Q: What does RPBE//r2SCAN+rVV10 give for the reaction Al* + F* + SiH4(g) → AlH* + SiH3F(g) at a top Al atom (originally bonded to 5 F) on amorphous AlF3 (1.39 nm² cell) (remark: not checked against measurements; one site of one small amorphous model)?
A: The reaction energy of the ligand's uptake is 0.57 eV.

Task: estimate the RPBE result for phosphorus substituted for tungsten at the (114)[1-10] symmetrical tilt grain boundary in C11b-structured WSi2 (one solute atom per 0.82 nm²) (remark: not checked against measurements).
Answer: ΔE_seg for the lowest-energy segregation site, bulk WSi2 substitutional reference (negative = attractive) -2.10 eV

Task: estimate the r2SCAN on r2SCAN+rVV10 geometries result for a free-standing (001) film of 6 cation layers cut from monoclinic (P21/c) Hf0.5Zr0.5O2 (Hf and Zr in alternate planes, with 1 H2O taken up on each face per 27 Å² cell) (remark: the same calculation in r2SCAN+rVV10 missed its lab check).
Answer: surface energy γ (mean of both faces, relative to the crystal and free H2O at 0 K) 0.44 J m⁻² and integral adsorption energy per H2O, starting from the uncovered film (negative for exothermic uptake) -2.045 eV

Task: estimate the DD-r2SCAN + one-dimensional multiphonon theory with HSE06 coupling result for Si_{N} in beta-Si3N4 (on the N site with 3 Si neighbours at a mean 1.73 Å, net spin 1 μB at charge 0 and 0 μB at charge -1, in a metastable form at charge -1) (remark: one charge is never the lowest (negative U); depends on where the coupling is taken; such values missed their lab check badly, and real capture can be far faster).
Answer: direct multiphonon electron capture cross-section at 300 K, charge state 0 9e-21 cm²

Q: What does HSE06 on r2SCAN geometries give for a Ga atom (bonded to 4 O at 1.81 to 1.86 Å) in a-In–Ga–Zn–O with cation ratio In:Ga:Zn = 1:3:6 (defect-free, quenched sample 1) (remark: such values missed their lab check; a learned potential made the glass)?
A: The ⁷¹Ga quadrupolar coupling constant C_Q is 15.4 MHz.

Task: estimate the r²SCAN result for Ta_{i} in α-Al2O3 (R-3c) (remark: the spin is unsure; a lower state may be missing).
Answer: Ta local moment for q = 0 (PAW sphere) 0.63 μ_B and Ta local moment for q = -2 (PAW sphere) 0.60 μ_B

Q: What does r²SCAN give for interstitial hydrogen in amorphous indium gallium zinc oxide (In:Ga:Zn = 2:1:2) (charge -1, as a hydroxyl whose O is bonded to Ga at 1.82 Å, Zn at 1.99 Å, with the next O 1.7 Å from H) (remark: a learned potential made the glass; this method's wavenumbers just missed their lab check)?
A: The harmonic O–H stretch wavenumber is 3036 cm⁻¹, the O-H bond length is 1.000 Å and the Bader charge of H is 0.63 e.

Q: What does ωB97M-V//ωB97X-D3(BJ) give for gaseous Ti(OMe)3 (name: trimethoxotitanium) (remark: more diffuse functions might bind the anion more)?
A: The Ti 3d AO contribution to the excess-electron MO (optimized anion) is 65 %, the Ti 4s AO contribution to the excess-electron MO (optimized anion) is 30 %, the fraction of the excess-electron orbital not spanned by the occupied free-atom shells at the anion equilibrium geometry is 4 % and the rms radius of the added electron's orbital at the anion equilibrium geometry is 1.9 Å.

Q: What does transition-state theory with Eckart tunneling on PBE0-D3(BJ)//ωB97X-D3(BJ) give for the gas-phase reaction CH3C(O)OH + cyclo[OSiH2OSiH2OSiH2] → CH3C(O)OSiH2OSiH2OSiH2OH (second reactant: a molecular model of a siloxane ring of three Si; surface modeled: silica) (remark: not checked against measurements)?
A: The log10(k∞/cm³ molecule⁻¹ s⁻¹) at 100 °C is -21.8, the log10(k∞/cm³ molecule⁻¹ s⁻¹) at 200 °C is -20.4, the log10(k∞/cm³ molecule⁻¹ s⁻¹) at 300 °C is -19.4 and the log10(k∞/cm³ molecule⁻¹ s⁻¹) at 400 °C is -18.7.

Task: estimate the RPBE//rev-vdW-DF2 result for the reaction Mo(C2H5)I3* + H* → MoI3* + C2H6* on the Mo(110) surface (remark: this method puts whole depositions too far uphill; a bond is so stretched that an adsorbate may be little more than its pieces).
Answer: reaction energy relative to isolated adsorbed species, without coadsorbate interactions -0.06 eV

Task: estimate the rev-vdW-DF2 result for atomic H adsorbed on Co(0001), with a full layer of H in fcc hollows (coverage 1.19 per nm²) (remark: not checked against measurements).
Answer: Ead (negative values indicate attraction to the surface) -2.15 eV and binding energy relative to ½ H2 (negative = more stable than ½ H2) 0.28 eV

Q: What does scalar-relativistic MP2 give for an isolated pair of neutral H and K atoms (lowest electronic state found, relative to the separate atoms) (remark: not checked against measurements)?
A: The interaction energy at a separation of 0.3 Å is 239.5 eV, the interaction energy at a separation of 0.35 Å is 174.8 eV, the interaction energy at a separation of 0.4 Å is 129.2 eV, the interaction energy at a separation of 0.45 Å is 96.50 eV, the interaction energy at a separation of 0.5 Å is 72.87 eV and the interaction energy at a separation of 0.6 Å is 43.19 eV.

Q: What does rev-vdW-DF2 on r2SCAN+rVV10 geometries give for single Cr atom on Te-deficient freestanding monolayer 1H-MoTe2, one Te atom removed from the top surface (remark: the same calculation in r2SCAN+rVV10 missed its lab check)?
A: The adsorption energy at the most stable site, relative to the isolated atom (positive = bound) is 3.09 eV, the transition-state energy relative to the isolated atom, for passage through the sheet is -0.45 eV, the energy relative to an adatom on the pristine sheet at its deepest site is -1.99 eV and the saddle-point energy for permeation through the sheet, relative to an adatom on the pristine sheet is 0.65 eV.

Task: estimate the DLPNO-CCSD(T)/CBS//B3LYP-D4 plus ωB97M-V/SMD solvation result for the aqueous H2O2 + Ge(OH)3(OGe(OH)3) reaction that gives Ge(OH)3(OOH) + Ge(OH)4 (undissociated molecules at 1 mol/L in pure water, no explicit solvent) (remark: checked against only a few measurements).
Answer: ΔrG(25 °C) 13.1 kJ/mol

Task: estimate the RPBE//r2SCAN+rVV10 result for initially clean InP(110) after adsorption of 10.9 Cl atoms per nm² (1.47 nm² cell) (remark: a rebuilt layer, which a real surface needn't reach; r2SCAN+rVV10 missed its lab check on level shifts).
Answer: vacuum level shift relative to the unmodified surface, referenced to the electrostatic potential deep in the slab 0.56 eV

Q: What does optB88-vdW//r2SCAN+rVV10 give for bis(ethylcyclopentadienyl)ruthenium adsorbed on a full inhibitor layer of acetylacetone (enol) (bound by Hacac + OH* → C5H7O2* + H2O; 2.8 per nm²), less one molecule per cell, on native copper oxide modeled as Cu2O(100) with 5.6 bridging OH nm⁻² (1.43 nm² cell) (remark: not checked against measurements)?
A: The molecular adsorption energy (negative if bound) is -1.11 eV.